Computed values

Calculations on an O atom (neighbours Ga at 1.86 Å (which has 4 O), Zn at 1.96 Å (4 O), In at 2.15 Å (3 O); 4.35 Å from the defect) at an O vacancy holding one H (charge 0; as H on metal; the missing O was bonded to 1 In, 1 Ga and 2 Zn; nearest metals Ga at 1.8 Å, Zn at 2.3 Å, In at 2.5 Å, Zn at 2.5 Å and Ga at 3.4 Å) in amorphous InGaZnO_x (In/Ga/Zn molar ratio 1/1/2) with DFT-r2SCAN (remark: not checked against measurements; a learned potential made the glass; this form is never the stable one in HSE06) yield an isotropic ¹⁷O hyperfine coupling of -47.2 MHz, a principal ¹⁷O hyperfine value (smallest in size) of -35.1 MHz, a principal ¹⁷O hyperfine value (middle in size) of -35.3 MHz and a principal ¹⁷O hyperfine value (largest in size) of -71.3 MHz.

With HSE06 on r2SCAN geometries, we obtain for an O atom (neighbours Zn at 1.90 Å (which has 3 O), In at 2.08 Å (5 O), In at 2.12 Å (6 O); 2.55 Å from the defect) at interstitial H (charge 0; as H on metal; nearest metals Zn at 1.7 Å, Zn at 2.0 Å, Ga at 2.7 Å, Zn at 2.9 Å and In at 3.2 Å) in InGaZnO4 in the amorphous phase (remark: a learned potential made the glass; this form is never the stable one in HSE06) an isotropic ¹⁷O hyperfine coupling of -19.0 MHz, a principal ¹⁷O hyperfine value (smallest in size) of -1.3 MHz, a principal ¹⁷O hyperfine value (middle in size) of -1.4 MHz and a principal ¹⁷O hyperfine value (largest in size) of -54.3 MHz.

Calculations on an O atom (neighbours Zn at 2.06 Å (which has 4 O), In at 2.11 Å (5 O), In at 2.25 Å (6 O), In at 2.33 Å (6 O), Zn at 2.50 Å (5 O); H at 2.30 Å; 2.3 Å from the defect) at interstitial H (charge 0; as H on metal; nearest metals Zn at 1.7 Å, Zn at 1.8 Å, Zn at 2.8 Å, Zn at 2.9 Å and In at 2.9 Å) in amorphous InZnO_x (In/Zn = 1/3) with LAK on r2SCAN geometries (remark: a learned potential made the glass; the structure isn't a minimum in HSE06; this form is never the stable one in HSE06) yield an isotropic ¹⁷O hyperfine coupling of -43.9 MHz, a principal ¹⁷O hyperfine value (smallest in size) of -27.4 MHz, a principal ¹⁷O hyperfine value (middle in size) of -27.4 MHz and a principal ¹⁷O hyperfine value (largest in size) of -76.9 MHz.

Calculations on an O atom (neighbours Zn at 1.92 Å (which has 4 O), Zn at 1.99 Å (4 O), Zn at 2.11 Å (4 O), In at 2.12 Å (4 O); 2.94 Å from the defect) at an O vacancy (charge +1; the missing O was bonded to 1 In and 3 Zn; nearest metals In at 2.2 Å, Zn at 2.4 Å, Zn at 2.5 Å, Zn at 2.6 Å and Zn at 3.3 Å) in amorphous InZnO_x (In/Zn = 1/2) with LAK on r2SCAN geometries (remark: not checked against measurements; a learned potential made the glass; the structure isn't a minimum in HSE06; it may ionize in a larger cell; this form is never the stable one in HSE06) yield an isotropic ¹⁷O hyperfine coupling of -64.3 MHz, a principal ¹⁷O hyperfine value (smallest in size) of -50.2 MHz, a principal ¹⁷O hyperfine value (middle in size) of -50.2 MHz and a principal ¹⁷O hyperfine value (largest in size) of -92.3 MHz.

Calculations on an O atom (neighbours Ga at 1.82 Å (which has 3 O), Ga at 2.04 Å (5 O), In at 2.14 Å (5 O); 3.03 Å from the defect) at an O vacancy (charge +1; the missing O was bonded to 3 Ga; nearest metals Ga at 1.8 Å, Ga at 2.2 Å, Ga at 2.4 Å, Ga at 3.4 Å and Ga at 3.5 Å) in amorphous In-Ga oxide (In:Ga = 1:5) with HSE06 on r2SCAN geometries (remark: not checked against measurements; a learned potential made the glass; this form is never the stable one in HSE06) yield an isotropic ¹⁷O hyperfine coupling of -31.2 MHz, a principal ¹⁷O hyperfine value (smallest in size) of -19.5 MHz, a principal ¹⁷O hyperfine value (middle in size) of -19.8 MHz and a principal ¹⁷O hyperfine value (largest in size) of -54.2 MHz.

With DFT-r2SCAN, we obtain for an O atom (neighbours Ga at 1.84 Å (which has 4 O), Ga at 1.88 Å (4 O), Zn at 1.96 Å (5 O); H at 2.25 Å; 2.25 Å from the defect) at interstitial H (charge 0; as H on metal; nearest metals Zn at 1.6 Å, In at 2.2 Å, Ga at 2.5 Å, Ga at 3.1 Å and Ga at 3.2 Å) in amorphous InGaZnO_x (In/Ga/Zn molar ratio 1/3/2) (remark: a learned potential made the glass; the structure isn't a minimum in HSE06; this form is never the stable one in HSE06) an isotropic ¹⁷O hyperfine coupling of -10.7 MHz, a principal ¹⁷O hyperfine value (smallest in size) of 10.1 MHz, a principal ¹⁷O hyperfine value (middle in size) of 10.6 MHz and a principal ¹⁷O hyperfine value (largest in size) of -52.8 MHz.

With HSE06 on r2SCAN geometries, we obtain for an O atom (neighbours Ga at 1.92 Å (which has 4 O), Ga at 1.95 Å (4 O), Zn at 2.03 Å (4 O), Zn at 2.10 Å (4 O); 3.13 Å from the defect) at an O vacancy (charge +1; the missing O was bonded to 2 Ga and 1 Zn; nearest metals Ga at 1.8 Å, Zn at 2.0 Å, Ga at 2.7 Å, Ga at 3.5 Å and Ga at 3.6 Å) in amorphous Ga-Zn oxide (Ga:Zn = 1:1) (remark: not checked against measurements; a learned potential made the glass; this form is never the stable one in HSE06) an isotropic ¹⁷O hyperfine coupling of -28.1 MHz, a principal ¹⁷O hyperfine value (smallest in size) of -18.7 MHz, a principal ¹⁷O hyperfine value (middle in size) of -19.0 MHz and a principal ¹⁷O hyperfine value (largest in size) of -46.5 MHz.

Calculations on an O atom (neighbours Ga at 1.78 Å (which has 3 O), Ga at 1.92 Å (5 O), Ga at 1.94 Å (5 O); 3.02 Å from the defect) at an O vacancy holding one H (charge 0; as H on metal; the missing O was bonded to 3 Ga; nearest metals Ga at 1.1 Å, Ga at 1.8 Å, Ga at 3.0 Å, Ga at 3.5 Å and Ga at 3.7 Å) in amorphous Ga2O3 with LAK on r2SCAN geometries (remark: not checked against measurements; a learned potential made the glass; this form is never the stable one in HSE06) yield an isotropic ¹⁷O hyperfine coupling of -49.6 MHz, a principal ¹⁷O hyperfine value (smallest in size) of -35.2 MHz, a principal ¹⁷O hyperfine value (middle in size) of -35.8 MHz and a principal ¹⁷O hyperfine value (largest in size) of -77.9 MHz.

With HSE06 on r2SCAN geometries, we obtain for an O atom (neighbours Zn at 1.91 Å (which has 4 O), Zn at 1.91 Å (4 O), In at 2.07 Å (6 O); H at 2.29 Å; 2.29 Å from the defect) at interstitial H (charge 0; as H on metal; nearest metals Zn at 1.8 Å, In at 2.0 Å, Zn at 2.8 Å, Zn at 2.9 Å and Zn at 3.0 Å) in amorphous In-Zn oxide (In:Zn = 1:5) (remark: a learned potential made the glass; the structure isn't a minimum in HSE06; this form is never the stable one in HSE06) an isotropic ¹⁷O hyperfine coupling of -36.5 MHz, a principal ¹⁷O hyperfine value (smallest in size) of -12.6 MHz, a principal ¹⁷O hyperfine value (middle in size) of -13.0 MHz and a principal ¹⁷O hyperfine value (largest in size) of -83.9 MHz.